Computed values

We ran PET-OMat-S (machine-learned potential) on cubic MnCoTe (F-43m, #216) and found that its lowest ω_opt(Γ) (< 0 if imaginary) is 177.2 cm⁻¹.

When orthorhombic RuCoAl (Cmcm, #63) is calculated with r²SCAN, the lattice parameter a is 4.218 Å, the cell length b is 8.695 Å, the length of lattice vector c is 4.223 Å, the crystal density is 8.020 g/cm3 and the mean NN distance is 2.472 Å.

When monoclinic Ta2Ru2NiCo3 (C2/m, #12) is calculated with PET-OMat-S (machine-learned potential), the B0 is 231 GPa.

We ran r²SCAN on tetragonal Al3BN2P2 (P-4m2, #115) (at 8 GPa) and found that its lattice parameter a is 3.272 Å, its length of lattice vector c is 9.164 Å, its crystal density is 3.076 g/cm3, its mean NN distance is 1.925 Å, its shortest N nearest-neighbour distance is 1.899 Å and its largest N–ligand distance in the first coordination shell is 1.913 Å.